Within r2SCAN, a substitutional N impurity next to O at an interstitial site (N(Si)–O(i)) in diamond cubic silicon (charge +1, Cs symmetry, local vibrational mode: the highest of 3, an asymmetric Si-O-Si stretch) is found to have a harmonic wavenumber of 1093 cm-1, a harmonic wavenumber (64-site cell, one k-point) of 1104 cm-1 and a harmonic wavenumber (¹⁸O in place of ¹⁶O at the defect's O) of 1043 cm-1.
Within HSE06 on r2SCAN geometries, an In atom (bonded to 5 O; 3.85 Å from the defect) at interstitial H (charge +1; as a hydroxyl; nearest metals In at 2.4 Å, In at 2.5 Å, Ga at 2.6 Å, In at 2.8 Å and In at 3.0 Å) in amorphous In-Ga-Zn-O (In:Ga:Zn = 2:1:1) (remark: such values missed their lab check, which had only other elements; a learned potential made the glass) is found to have a quadrupole coupling C_Q of ¹¹⁵In of 279 MHz.
Within PBEsol with a finer k-mesh on r2SCAN+rVV10 geometries, a short-circuited TiN(001)/PbTiO3(001)/TiN(001) heterostructure with PbTiO3 in the tetragonal P4mm phase (16 cation planes thick, ending in TiO2 below and PbO above, rock-salt TiN strained to fit the film, abrupt single-domain model, at the bottom electrode) (remark: the same calculation in r2SCAN+rVV10 missed its lab check; the electrode is strained by up to 8.1%; sensitive to the k-mesh; carriers spilled into the film in r2SCAN+rVV10, so barriers and fields reflect a pinned band edge, not the interface; includes any change in the interface's bonding) is found to have a change in the electron barrier on polarization switching (pointing away from the electrode minus toward it) of 0.47 eV.
the reaction H2O* + I* → HI* + OH* on Mo(110) was studied in harmonic transition-state theory on optB88-vdW//rev-vdW-DF2 (remark: the same calculation in rev-vdW-DF2 missed its lab check on barriers), where its log10 of the forward rate constant in s⁻¹ (200 °C, per site at unit coverages) equals 0.3, its log10 of the forward rate constant in s⁻¹ (300 °C, per site at unit coverages) equals 2.3, its log10 of the forward rate constant in s⁻¹ (400 °C, per site at unit coverages) equals 3.7 and its log10 of the backward rate constant in s⁻¹ (300 °C, per site at unit coverages) equals 10.7.
the Cu + Sr system (two neutral atoms in free space) (lowest electronic state found, spin-unrestricted) was studied in scalar-relativistic r2SCAN, where its expectation value of S² (0.25 Å apart) equals 0.75, its expectation value of S² (0.3 Å apart) equals 0.76, its expectation value of S² (0.35 Å apart) equals 0.76, its expectation value of S² (0.4 Å apart) equals 0.76, its expectation value of S² (0.45 Å apart) equals 0.75 and its expectation value of S² (0.5 Å apart) equals 0.75.
Within HISS, interstitial hydrogen near the Si3N4/Si(001) heterointerface (0.5 Å into the Si from interface 1, bonded to 1 N at charge +1, bonded to 2 Si at charge -1, Fermi level at the VBM of Si, against H2 molecules) (remark: one site in one model; not checked against measurements) is found to have a formation energy (charge +1) of -0.79 eV and a formation energy (charge -1) of 2.15 eV.
Within scalar-relativistic ωB97M-V, an isolated pair of neutral Si and Cs atoms (lowest electronic state found, head-on collision, by centre-of-mass energy) (remark: not checked against measurements) is found to have a distance of closest approach (at 1 eV) of 2.241 Å, a distance of closest approach (at 3 eV) of 2.033 Å, a distance of closest approach (at 10 eV) of 1.741 Å, a distance of closest approach (at 30 eV) of 1.454 Å, a distance of closest approach (at 100 eV) of 1.119 Å and a distance of closest approach (at 300 eV) of 0.819 Å.
Within LAK on r2SCAN geometries, an O atom (bonded to 2 In and 2 Zn; 2.64 Å from the defect) at an O vacancy (charge +2; the missing O was bonded to 3 In and 1 Zn; nearest metals Zn at 1.9 Å, In at 2.3 Å, In at 2.4 Å, In at 2.6 Å and In at 3.4 Å) in amorphous In-Ga-Zn-O (In:Ga:Zn = 3:1:2) (remark: such values missed their lab check; a learned potential made the glass; includes a lasting rearrangement of the glass) is found to have a quadrupole coupling C_Q of ¹⁷O of -2.92 MHz.
layered hexagonal (held flat) ZnO with Mg on 33.3% of the cation sites (clamped to the wurtzite phase's (0001) plane at -3% biaxial strain, one quasi-random Zn32Mg16O48 cell) was studied in r2SCAN+rVV10, where its mean Bader charge of Zn equals 1.25 e, its mean Bader charge of Mg equals 1.74 e and its mean Bader charge of O equals -1.41 e.
Na diffusion by exchange with a vacancy in CuAl2 (copper dialuminide) (I4/mcm, no. 140) (on Al's site, paired with a vacancy of Al) was studied in RPBE on r2SCAN geometries (remark: the same calculation in r2SCAN missed its lab check; an upper bound), where its activation energy of diffusion at a fixed vacancy concentration equals 0.38 eV.
Si on P's site in In4AsP3 (P-43m) (an ordered alloy) was studied in r2SCAN+rVV10, where its Bader charge of the Si atom (defect charge 0) equals -0.41 e and its Bader charge of the Si atom (defect charge -1) equals -0.45 e.
Within PBEsol, perovskite SrTiO3 with 4 Sr replaced by Ba in a supercell of 8 formula units (one quasi-random cell, (001) film clamped to the lattice of LaNiO3, space group P42mc, pseudocubic axes a ≤ b) (remark: the same calculation in r2SCAN+rVV10 missed its lab check; functionals give different forms of the perovskite cell; for one orientation of the dopants; the cell is polar, so this may be a frozen ferroelectric's response; r2SCAN+rVV10 missed a lab check of how strain shifts anatase's soft mode; omits the quantum motion that keeps real SrTiO3 non-polar) is found to have a soft-mode frequency along a of 217 cm-1, a soft-mode frequency along b of 217 cm-1, a soft-mode frequency along c of 164 cm-1, a soft-mode share of the ionic permittivity along a of 0.59, a soft-mode share of the ionic permittivity along b of 0.59 and a soft-mode share of the ionic permittivity along c of 0.57.
An N atom (bonded to 2 H and C) of gaseous methylamine (MeNH2) (isolated molecule) was studied in r2SCAN on r2SCAN+rVV10 geometries, where its Bader charge of N (ground state) equals -1.15 e and its Bader charge of N (with the core hole, counting its charge) equals -1.18 e.
Within HSE06//r2SCAN+rVV10, hydroxylated bixbyite In2O3(111), with 3.4 bridging OH per nm², after replacing 3.4 OH per nm² by F (1.78 nm² cell) is found to have a highest occupied level of the slab (relative to vacuum) of -7.96 eV and a lowest unoccupied level of the slab (relative to vacuum) of -5.22 eV.
the step H2O* + I* → HI* + OH* on Mo3Si(110) with Si termination was studied in rev-vdW-DF2 (remark: not checked against measurements), where its reaction energy (each species adsorbed separately) equals 0.70 eV.
the reaction MoH* → Mo* + H* on Mo/N-terminated β-Mo2N(001) was studied in rev-vdW-DF2, where its Mo-H distance in the transition state (breaking bond) equals 3.22 Å, its magnitude of the transition state's imaginary frequency (rigid slab) equals 437 cm-1, its net Bader charge on the adsorbate in the transition state equals -0.41 e and its zero-point correction to the forward barrier equals -0.06 eV.
Within harmonic transition-state theory on rev-vdW-DF2, CCN(a) → CN(a) + C(a), TaSi2(10-12), Si termination (remark: this method missed its lab check on barriers; the surface itself rearranges) is found to have a log10 of the forward rate constant in s⁻¹ (200 °C) of -0.6, a log10 of the forward rate constant in s⁻¹ (300 °C) of 1.7, a log10 of the forward rate constant in s⁻¹ (400 °C) of 3.4 and a log10 of the backward rate constant in s⁻¹ (300 °C, per site at unit coverages) of 7.3.
the gas-phase dissociative ionization e⁻ + n-C3F7OCH3 → n-C3F7⁺ + OCH3 + 2 e⁻ (parent molecule: heptafluoropropyl methyl ether) was studied in B2GP-PLYP-D3(BJ)//ωB97X-D3(BJ) (remark: this method's mean absolute error is over its lab check's limit), where its thermochemical threshold energy at 0 K equals 13.37 eV.
the H3PO4-promoted aqueous hydrolysis of the Si-Si bond of Si(SiH3)2(OH)-SiH3 (Si cluster model) (3 further explicit waters, etchant at 1 mol/L, direct path with no adduct) was studied in ωB97M-V/SMD//B3LYP-D4 (remark: this method missed its lab check), where its electronic energy of the transition state relative to the separated reactants (Si-O forms, Si-Si breaks and 3 H transfers) equals 66.3 kJ/mol and its electronic energy of the product complex relative to the separated reactants equals -114.0 kJ/mol.
thermal ALD of RuSi on Ru/Si-terminated CsCl-type RuSi(110) from Ru(acac)3, then SiH4, then H2 (doses: 10 Pa for 2 s then 100 Pa for 10 s then 100 Pa for 10 s, with 5 s purges, acac: acetylacetonate) was studied in a mean-field microkinetic model on rev-vdW-DF2 (worse than guessing on published processes) (remark: this model missed its lab check; the model has no sink for the precursor's carbon, so any that stays limits growth; saturation is unsure, as dense layers rebuild the surface; no growth of RuSi, with solid SiO2 favoured; that may be false, as this functional puts deposition too far uphill; not yet steady), where its net Ru growth per cycle (100 °C) equals 0.00 atoms/nm² and its net Si growth per cycle (100 °C) equals 0.00 atoms/nm².
Within binary-encounter-Bethe (BEB) theory on Hartree-Fock orbitals with an ωB97M-V threshold, gaseous CuCl(py) (name: chloro(pyridine)copper) (remark: not checked against measurements; its ionization threshold is unsure; Hartree-Fock's electronic state may differ from DFT's) is found to have a total electron-impact ionization cross section at 70 eV of 17.4 Å², a total electron-impact ionization cross section at 100 eV of 17.4 Å², a total electron-impact ionization cross section at 200 eV of 14.7 Å², a total electron-impact ionization cross section at 500 eV of 9.19 Å² and a total electron-impact ionization cross section at 1000 eV of 5.76 Å².
the fourth transition state in the aqueous cleavage of the Zr-O bond of ZrF3-OZr(OH)3 (a cluster model of ZrO2) by HF2⁻ (3 further explicit waters, etchant at 1 mol/L, a path on which the metal first binds the new group; at this point: Zr-O breaks) was studied in ωB97M-V/SMD//B3LYP-D4, where its Zr-O Wiberg bond order (bond to the leaving group) equals 0.10, its intrinsic atomic orbital charge on the central Zr equals 1.90 e and its intrinsic atomic orbital charge on the leaving O equals -0.86 e.
gaseous AlH2(OH)⁻ (doublet, anion of: dihydrido(hydroxo)aluminium) was studied in ωB97X-D3(BJ) (remark: the ion is at best metastable), where its zero-point energy equals 0.669 eV, its lowest harmonic wavenumber equals 198 cm-1 and its highest harmonic wavenumber equals 3934 cm-1.
Within rev-vdW-DF2, an adatom of Au on free-standing monolayer GeSe (puckered) (remark: its spin or shape changed in this method; such values missed their lab check) is found to have a transition level above valence band (+1/0) of 0.12 eV, a transition level below conduction band (+1/0) of 1.07 eV, a transition level relative to the vacuum level (+1/0) of -4.59 eV, a transition level above valence band (0/-1) of 0.44 eV, a transition level below conduction band (0/-1) of 0.75 eV and a transition level relative to the vacuum level (0/-1) of -4.27 eV.